crystal & case & functional & remark & mean CN_eff(Zn) & average Zn bond length [angstrom] & mean Zn Bader charge [e] & minimum Zn–oxygen vacancy separation [angstrom] & average change in bond vectors far from the dopants [angstrom] \\
\hline
6-cation-layer rutile (P42/mnm) SnO$_2$(110) slab in vacuum & 2×1, no adsorbates, 1 Zn_Sn + 1 V_O / 43 Å², dopants in the outermost cation layer & r²SCAN+rVV10 & not checked against measurements & 4.8 & 2.119 & 1.38 & 4.84 & 0.01 \\